Computed values

Calculations on an O atom (bonded to 3 In and 1 Ga; 3.66 Å from the defect) (the higher in coupling of 2 such) at an O vacancy (charge +2; the missing O was bonded to 4 In; nearest metals In at 2.2 Å, In at 2.6 Å, In at 2.7 Å, In at 3.1 Å and In at 3.6 Å) in a-In–Ga–Zn–O with cation ratio In:Ga:Zn = 3:1:1 with LAK on r2SCAN geometries (remark: such values missed their lab check; a learned potential made the glass) yield a quadrupole coupling C_Q of ¹⁷O of 2.21 MHz.
Calculations on gaseous HfI4 (name: hafnium tetraiodide) with G0W0@ωB97X-D3(BJ)//ωB97X-D3(BJ) (remark: not checked against measurements) yield a binding energy of occupied level 7 (counted from the highest, with levels of like energy grouped) of 21.3 eV.
With PBEsol on r2SCAN geometries, we obtain for Hf on Ru's site in amorphous Ru50Zr50 (mean over sites) (remark: not checked against measurements; a learned potential made the glass; only 2 sites gave a value; sites were chosen for an easy hop of the host's atom) a barrier to hop into a neighbouring Ru vacancy of 0.86 eV.
Calculations on polar o-Hf₀.₅Zr₀.₅O₂ with 6.25% of the cations replaced by Al and 1.56% of the O sites left vacant as compensation ((001) epitaxial film, +1% biaxial strain, alloy modeled by one Hf₁₅Zr₁₅Al₂O₆₃ SQS, polarization reversal of 32 formula units along the lowest path found without constraints) with DFT (r2SCAN) (remark: not checked against measurements; the path passes a structure below both polar states) yield a switching barrier of 12.0 meV per formula unit.
With r2SCAN+rVV10//rev-vdW-DF2, we obtain for solid Co(tmeda)(C3H9SSi)2 (C3H9SSi has SMILES C[Si](C)(C)[S-]) (molecular crystal, space group C2/c, 6 formula units per primitive cell) (remark: the same calculation in rev-vdW-DF2 missed its lab check on differences between like compounds) a static sublimation energy (no vibrations) of 143.1 kJ/mol and a sublimation enthalpy at 298 K (estimated as the static energy minus 2RT) of 138.1 kJ/mol.
With r2SCAN on HSE06 geometries, we obtain for the C-Ti pair (C_O–Ti_Hf) in Hf1 O2 (Pca2₁, no. 29) (charge -1, spin 1/2, on the O site with 3 Hf at a mean 2.10 Å, about C1 symmetry, nucleus: C with 1 Ti at 1.89 Å and 2 Hf at 2.24 to 2.25 Å, part of the defect and with the most spin) (remark: this charge is never the stable one; the electron may be partly the host's own) a net spin on the atom (in its Voronoi cell) of 0.668 electrons.
With r2SCAN ΔSCF on r2SCAN+rVV10 geometries, we obtain for a C atom (bonded to 3 H and C; one of 2 alike) of intact adsorbed iPrOH on bare W(110) (coverage 0.88 per nm²) (remark: not checked against measurements) an initial-state part of the C 1s shift (relative to C bonded to 3 H and C in gaseous iPrOH, a mean over 2 such atoms, after adding the adsorbate-free surface's work function) of 1.51 eV.
Calculations on Be on Al's site next to Be on Al's site in zinc-blende AlAs (F-43m) (in its lowest form at each charge) with DD-r2SCAN (remark: not checked against measurements) yield a relaxation volume (charge 0) of -12.4 Å³, a slope of the formation energy with tensile biaxial strain in the (001) plane (charge 0, minimum over orientations) of 15 meV/%, a slope of the formation energy with tensile biaxial strain in the (001) plane (charge 0, maximum over orientations) of 160 meV/%, a slope of the formation energy with tensile strain under uniaxial stress along [110] (charge 0, minimum over orientations) of -22 meV/% and a slope of the formation energy with tensile strain under uniaxial stress along [110] (charge 0, maximum over orientations) of 121 meV/%.
With r2SCAN on HSE06 geometries, we obtain for the Y-O pair (Y_Al–Oᵢ) in α-Al₂O₃ (charge -1, spin 1/2, about C1 symmetry, nucleus: Y with 7 O at 2.09 to 2.30 Å, part of the defect, 3.87 Å from the atom with the most spin) (remark: this charge is never the stable one; the isotropic part lacks core polarization) an isotropic ⁸⁹Y hyperfine coupling a of -9.31 MHz and an axial ⁸⁹Y hyperfine coupling b (A∥ = a + 2b) of -2.28 MHz.
With harmonic transition-state theory on optB88-vdW//rev-vdW-DF2, we obtain for the reaction Ti(N(CH3)2)3(Cp)* → Ti(N(CH3)2)3* + (Cp)* on Si-terminated C54-TiSi2(111) precovered with 7.7 CH3 per nm² (A = 1.82 nm²) (remark: the same calculation in rev-vdW-DF2 missed its lab check on clean surfaces' barriers; the surface itself rearranges; only an estimate, as no saddle converged; may be too fast, as any rise to the separated fragments isn't counted) a log10 of the reaction probability per collision from the gas (300 °C, if the layer doesn't block it) of -16.5.
With r2SCAN ΔSCF on r2SCAN+rVV10 geometries, we obtain for a Si atom (bonded to 4 Br, and to O of the surface) of intact adsorbed SiBr4 on Ru(0001), with a quarter layer of O in hcp hollows (2×2) (coverage 0.99 per nm²) (remark: not checked against measurements; at best metastable, as a reacted form is lower) a core-level Si 2p3/2 binding-energy shift (relative to Si bonded to 4 Br in gaseous SiBr4, after adding the adsorbate-free surface's work function) of -2.27 eV, an initial-state part of the Si 2p3/2 shift (relative to Si bonded to 4 Br in gaseous SiBr4, after adding the adsorbate-free surface's work function) of 0.70 eV and a final-state (screening) part of the Si 2p3/2 shift (relative to Si bonded to 4 Br in gaseous SiBr4, after adding the adsorbate-free surface's work function) of -2.97 eV.
With DFT (r2SCAN), we obtain for an In atom (bonded to 5 O; 3.44 Å from the defect) at interstitial H (charge +1; as a hydroxyl; nearest metals Zn at 2.6 Å, In at 2.6 Å, Ga at 2.6 Å, In at 2.7 Å and Zn at 2.8 Å) in InGaZnO₄ in the amorphous phase (remark: not checked against measurements; a learned potential made the glass; includes a lasting rearrangement of the glass; without the cell's charged background, about 0.2 eV higher per unit of positive charge; with the core hole its sign may differ) an initial-state In 1s binding-energy shift (relative to its element's mean in the defect-free film) of 0.06 eV and an initial-state In 1s binding-energy shift (relative to the same atom without the defect) of -0.01 eV.